Simulation summary

crystal & space group & case & functional & remark & result \\
\hline
BaCa3Au2O4Cl2 & Pm, No. 6 & - & DFT-PBEsol & - & direction-averaged optical dielectric constant 4.175; long-wavelength index of refraction (isotropic average) 2.043 \\
Cd2Zn2SeTe3 & P-4m2, No. 115 & Bi_Te (next to 4 Cd), 1 of 12 replaced & DFT-PBEsol & doubtful & net μ_spin per cell 0.333 Bohr magnetons; maximum site-projected spin moment 0.088 Bohr magnetons \\